Simulation summary

With DFT-r2SCAN, we obtain for Sc₂N (R3̄m, No. 166) an atomic volume of 16.0 Å³ per atom. With rev-vdW-DF2, we obtain for Sb₂Po₂Se (R3̄m, No. 166) an atomic volume of 32.6 Å³ per atom. With r²SCAN+rVV10, we obtain for RbCl₃ (Pnma, No. 62) an atomic volume of 29.0 Å³ per atom. Calculations on Co2MnAl (Fm-3m) with DFT-r2SCAN yield an atomic volume of 11.3 Å³ per atom. With r²SCANh, we obtain for GaLaH₆ (R3̄, No. 148) an atomic volume of 9.6 Å³ per atom. Calculations on NpLa₃O₈ (C2/c, No. 15) with DFT-r2SCAN yield an atomic volume of 14.8 Å³ per atom. Calculations on Hg₂O (mercurous oxide) (C2/c, No. 15) with DFT-r2SCAN yield an atomic volume of 20.5 Å³ per atom. With DFT-r2SCAN, we obtain for CsGeBr3 (Cmc21) an atomic volume of 38.6 Å³ per atom. With r²SCAN+rVV10, we obtain for PbIn2Zr2S4 (P-3m1) an atomic volume of 24.6 Å³ per atom. Calculations on AgBa₂LiTe₄ (P4̄m2, No. 115) with r²SCAN+rVV10 yield an atomic volume of 31.4 Å³ per atom. Calculations on ScTlO₂ (Pmn2₁, No. 31) with DFT-r2SCAN yield an atomic volume of 16.5 Å³ per atom. With DFT-PBEsol, we obtain for Tl₃Sr (Fm3̄m, No. 225) an atomic volume of 29.4 Å³ per atom.